Simulation summary

Compound & Symmetry & System & Theory & Calculated lowest direct bandgap [eV] & experiment \\
\hline
YIn3Al2N6 & Cm & - & PBE+D2 & 0.912 & - \\
HfSnO$_2$S & P4/mmm & P = 6 GPa & HSE06@PBE & 1.119 & - \\
4H-SiC & - & under biaxial strain of +1% in the (0001) plane, other dimensions fixed & HSE06@PBE & 4.433 & unstrained SiC (3C, F-43m): smallest direct gap = 6.0 eV (298 K) \\
ordered In$_{0.5}$Ga$_{0.5}$S & P$\bar{6}$m2 & [0001] axis strained by -3.6%, remaining dimensions unchanged & HSE06@PBE & 1.588 & - \\